Computed values

amorphous InGaZnO4 (cooled at 270 K/ps), O atom (bonded to 2 In and 2 Zn at 1.90 to 2.28 Å) (the lower in coupling of 2 such), defect-free, quenched sample 6 / HSE06 on r2SCAN geometries (remark: such values missed their lab check; a learned potential made the glass) / ¹⁷O NMR quadrupolar coupling parameter C_Q: -4.08 MHz